Simulation summary

## hydrogen interstitial defect in a-Ga-Zn-O, Ga/Zn = 2/1, q = +1, hydroxyl with O–Ga = 1.91 Å and O–Zn = 1.94 Å, next O at 1.93 Å from H
r2SCAN meta-GGA results
remark: a learned potential made the glass; this method's wavenumbers just missed their lab check
harmonic O-H stretch wavenumber: 3541 cm-1
O-H bond length: 0.975 Å
Bader charge of H: 0.60 e

## a-InGaZnO4 with interstitial H, q = +1, H attached to an O that binds In at 2.18 Å, 2.23 Å and 2.52 Å, with the second-nearest O 2.75 Å from H
r2SCAN meta-GGA results
remark: a learned potential made the glass; this method's wavenumbers just missed their lab check
harmonic O-H stretch wavenumber: 3692 cm-1
O-H bond length: 0.970 Å
Bader charge of H: 0.57 e

## hydrogen interstitial defect in a-In-Zn-O, In/Zn = 1/1, q = +1, H attached to an O that binds Zn at 1.97 Å, Zn at 2.02 Å and In at 2.46 Å, with the second-nearest O 1.94 Å from H
r2SCAN meta-GGA results
remark: a learned potential made the glass; this method's wavenumbers just missed their lab check
harmonic O-H stretch wavenumber: 3490 cm-1
O-H bond length: 0.977 Å
Bader charge of H: 0.60 e

## interstitial H in amorphous In-Ga-Zn oxide (In:Ga:Zn = 3:2:1), charge -1, as a hydroxyl whose O is bonded to Ga at 1.97 Å, In at 2.22 Å, In at 2.36 Å, with the next O 1.6 Å from H
r2SCAN meta-GGA results
remark: a learned potential made the glass; this method's wavenumbers just missed their lab check
harmonic O-H stretch wavenumber: 2882 cm-1
O-H bond length: 1.007 Å
Bader charge of H: 0.64 e

## hydrogen interstitial defect in a-Ga-Zn-O, Ga/Zn = 5/1, charge state +1, H forms a hydroxyl on an O with two Ga neighbours (1.91, 1.94 Å), nearest other O 2.37 Å from H
r2SCAN meta-GGA results
remark: a learned potential made the glass; this method's wavenumbers just missed their lab check
harmonic O-H stretch wavenumber: 3667 cm-1
O-H bond length: 0.970 Å
Bader charge of H: 0.61 e

## hydrogen interstitial defect in amorphous In-Ga-Zn oxide of metal composition In:Ga:Zn = 4:2:3, +1 charge, hydroxyl H on an O linked to Zn at 1.98 Å and In at 2.17, 2.58 Å, next O at 1.96 Å from H
r2SCAN meta-GGA results
remark: a learned potential made the glass; this method's wavenumbers just missed their lab check
harmonic O-H stretch wavenumber: 3416 cm-1
O-H bond length: 0.982 Å
Bader charge of H: 0.60 e

## hydrogen interstitial defect in a-In-Ga-O, In/Ga = 3/1, q = -1, hydroxyl with O–Ga = 1.91 Å and O–In = 2.23 Å, next O at 1.54 Å from H
r2SCAN meta-GGA results
remark: a learned potential made the glass; this method's wavenumbers just missed their lab check
harmonic O-H stretch wavenumber: 3068 cm-1
O-H bond length: 0.995 Å
Bader charge of H: 0.62 e

## hydrogen interstitial defect in amorphous In-Ga-Zn oxide of metal composition In:Ga:Zn = 2:1:3, charge state -1, H forms a hydroxyl on an O with two Ga neighbours (1.88, 1.96 Å), nearest other O 1.62 Å from H
r2SCAN meta-GGA results
remark: a learned potential made the glass; this method's wavenumbers just missed their lab check
harmonic O-H stretch wavenumber: 3208 cm-1
O-H bond length: 0.987 Å
Bader charge of H: 0.62 e

## hydrogen interstitial defect in amorphous In-Ga-Zn oxide of metal composition In:Ga:Zn = 1:2:1, charge -1, as a hydroxyl whose O is bonded to In at 2.26 Å, Zn at 2.34 Å, Zn at 2.42 Å, In at 2.64 Å, with the next O 2.55 Å from H
r2SCAN meta-GGA results
remark: a learned potential made the glass; this method's wavenumbers just missed their lab check
harmonic O-H stretch wavenumber: 3649 cm-1
O-H bond length: 0.968 Å
Bader charge of H: 0.52 e

## hydrogen interstitial defect in amorphous In-Ga-Zn oxide of metal composition In:Ga:Zn = 1:1:4, +1 charge, hydroxyl H on an O linked to Ga at 1.99 Å and Zn at 2.01, 2.18 Å, next O at 1.88 Å from H
r2SCAN meta-GGA results
remark: a learned potential made the glass; this method's wavenumbers just missed their lab check
harmonic O-H stretch wavenumber: 3431 cm-1
O-H bond length: 0.979 Å
Bader charge of H: 0.60 e

## hydrogen interstitial defect in amorphous In-Ga-Zn oxide of metal composition In:Ga:Zn = 2:1:1, q = +1, hydroxyl, d(O–Zn) = 1.99, 2.32 Å, d(O–In) = 2.10 Å, d(H···O) = 1.65 Å to the next O
r2SCAN meta-GGA results
remark: a learned potential made the glass; this method's wavenumbers just missed their lab check
harmonic O-H stretch wavenumber: 3051 cm-1
O-H bond length: 0.997 Å
Bader charge of H: 0.61 e

## interstitial H in amorphous In-Ga-Zn oxide (In:Ga:Zn = 1:3:2), charge -1, as a hydroxyl whose O is bonded to Zn at 2.00 Å, Ga at 2.14 Å, In at 2.46 Å, with the next O 2.24 Å from H
r2SCAN meta-GGA results
remark: a learned potential made the glass; this method's wavenumbers just missed their lab check
harmonic O-H stretch wavenumber: 3662 cm-1
O-H bond length: 0.970 Å
Bader charge of H: 0.59 e

## hydrogen interstitial defect in amorphous In-Ga-Zn oxide of metal composition In:Ga:Zn = 10:1:1, -1 charge, hydroxyl H on an O linked to Zn at 2.16 Å and In at 2.31, 2.34 Å, next O at 2.09 Å from H
r2SCAN meta-GGA results
remark: a learned potential made the glass; this method's wavenumbers just missed their lab check
harmonic O-H stretch wavenumber: 3488 cm-1
O-H bond length: 0.980 Å
Bader charge of H: 0.58 e

## hydrogen interstitial defect in a-In-Zn-O, In/Zn = 1/3, q = -1, H attached to an O that binds Zn at 2.04 Å, Zn at 2.14 Å and In at 2.21 Å, with the second-nearest O 1.53 Å from H
r2SCAN meta-GGA results
remark: a learned potential made the glass; this method's wavenumbers just missed their lab check
harmonic O-H stretch wavenumber: 2730 cm-1
O-H bond length: 1.015 Å
Bader charge of H: 0.62 e

## hydrogen interstitial defect in amorphous In-Ga-Zn oxide of metal composition In:Ga:Zn = 3:1:1, +1 charge state, hydroxyl O coordinated to Ga (1.88 Å), Zn (2.15 Å) and In (2.32 Å), H 1.45 Å from its second-nearest O
r2SCAN meta-GGA results
remark: a learned potential made the glass; this method's wavenumbers just missed their lab check
harmonic O-H stretch wavenumber: 2527 cm-1
O-H bond length: 1.023 Å
Bader charge of H: 0.63 e

## interstitial H in amorphous In-Ga-Zn oxide (In:Ga:Zn = 1:3:6), charge +1, as a hydroxyl whose O is bonded to Zn at 2.03 Å, Zn at 2.12 Å, In at 2.28 Å, with the next O 1.74 Å from H
r2SCAN meta-GGA results
remark: a learned potential made the glass; this method's wavenumbers just missed their lab check
harmonic O-H stretch wavenumber: 3053 cm-1
O-H bond length: 1.001 Å
Bader charge of H: 0.62 e

## interstitial H in amorphous Ga-Zn oxide (Ga:Zn = 1:2), charge -1, as a hydroxyl whose O is bonded to Ga at 1.94 Å, Zn at 2.10 Å, Zn at 2.12 Å, with the next O 2.02 Å from H
r2SCAN meta-GGA results
remark: a learned potential made the glass; this method's wavenumbers just missed their lab check
harmonic O-H stretch wavenumber: 3451 cm-1
O-H bond length: 0.981 Å
Bader charge of H: 0.61 e

## interstitial H in amorphous In-Ga-Zn oxide (In:Ga:Zn = 1:4:1), charge +1, as a hydroxyl whose O is bonded to Ga at 1.83 Å, Zn at 2.01 Å, with the next O 1.56 Å from H
r2SCAN meta-GGA results
remark: a learned potential made the glass; this method's wavenumbers just missed their lab check
harmonic O-H stretch wavenumber: 2839 cm-1
O-H bond length: 1.008 Å
Bader charge of H: 0.63 e

## hydrogen interstitial defect in amorphous In-Ga-Zn oxide of metal composition In:Ga:Zn = 5:1:6, q = +1, H attached to an O that binds In at 2.12 Å, 2.14 Å and 2.63 Å, with the second-nearest O 1.85 Å from H
r2SCAN meta-GGA results
remark: a learned potential made the glass; this method's wavenumbers just missed their lab check
harmonic O-H stretch wavenumber: 3225 cm-1
O-H bond length: 0.992 Å
Bader charge of H: 0.64 e